DFT (r2SCAN) predicts that tetragonal O7Si3Tl2 (001) (space group P-421m) has a H2O adsorption energy of -0.59 eV. DFT (r2SCAN) predicts that triclinic CeHf7O16 (010) (space group P1) (remark: with the H2O split) has a H2O adsorption energy of -1.70 eV. DFT (r2SCAN) gives the (001) surface of Mg2Te3O8 (space group C2/c) a H2O adsorption energy of -0.80 eV.